{"compound": "Li2Mg3F8", "space_group": "C2/m, monoclinic", "method": "DFT (r2SCAN)", "volume [A^3/atom]": 10.3}
{"compound": "CsIrSi", "space_group": "P4/nmm", "system": "(001) surface", "method": "DFT-PBE", "work function Φ [eV]": 1.59}